Simulation summary

| compound | space group | case | functional | remark | result |
|---|---|---|---|---|---|
| Ba1 Cu1 Se3 Y1 | Cmcm, #63 | - | GW (G0W0 from r²SCAN) | - | calculated E_g^dir 2.40 eV; calculated electronic band gap E_g with SOC included 2.08 eV; calculated minimum direct band gap with spin-orbit coupling 2.36 eV |
| Li2WO4-IV | C2/c | - | r2SCAN | - | √⟨u²⟩ per Cartesian component for Li at 298 K 0.124 Å; √⟨u²⟩ per Cartesian component for W at 298 K 0.077 Å; √⟨u²⟩ per Cartesian component for O at 298 K 0.094 Å |
| monoclinic ZnV₂O₆(101̄)/hexagonal CaAgAs(101̄0) | - | - | r²SCAN+rVV10 with HSE06 band edges | this method missed its lab check | conduction band offset of ZnV₂O₆ with respect to CaAgAs 0.29 eV |
| FeAu3O6 | C2/m | - | r²SCAN + SOC | - | magnetocrystalline anisotropy K 0.045 MJ/m³; E_MAE 0.036 meV per magnetic atom |
| Br4 F2 Os1 Tl2 | C2/m, #12 | 189Os Mössbauer spectroscopy | r²SCAN+rVV10 | - | Os Mössbauer quadrupole coupling constant e²qQ 11.15 mm/s; electric field gradient (EFG) V_zz at osmium nuclei 15.6 ×10²¹ V/m²; asymmetry parameter of the electric field gradient at Os 0.04 |
| O11 P2 W2 | Pnma, #62 | Nb dopant on a W site (Nb_{W}), 4c position, (x, y, z) = (0.2, 0.25, 0.6), growth chemical potentials minimizing the defect's E_form | r²SCAN with HSE06 band edges | - | formation energy for E_F in the middle of the band gap 1.73 eV |
| nickelous oxide (NiO) | Fm3̄m, #225 | - | GW (G0W0 from r²SCAN) | - | quasiparticle weight at the conduction band minimum 0.68 |
| CoSi₂ contact to CdZnTe₂(001) | - | - | r²SCAN with HSE06 band edges | this method failed a lab check: a barrier's change between two contacts on one III–V crystal; this method failed a lab check: a barrier's change between two nitrides or other such compounds on Si or Ge | Φ_Bn 1.09 eV; Φ_Bp 0.39 eV |
| Cl6 Na1 Te1 | C2/m, #12 | - | HSE06 | - | calculated E_g^dir 0.97 eV; calculated electronic band gap E_g with SOC included 0.90 eV |
| Ag1 Ni1 O4 Pt1 | Imma, #74 | - | r2SCAN | - | spin wave stiffness parameter D_sw 266 meV Å²; magnetic exchange stiffness (A_ex) 1.3 pJ/m |
| S2 Ti1 V1 | Pmma, #51 | - | r2SCAN | - | Néel temperature 511 K; Curie-Weiss temperature θ_CW -283 K; slowest spin-wave velocity v_sw 27 km/s |
| Ba1 Ir1 Sr4 | C2/c, #15 | - | r2SCAN | - | absolute value of eQV_zz/h at the iridium nucleus 94.5 MHz; position of the highest-frequency peak in the iridium NQR spectrum 49.7 MHz |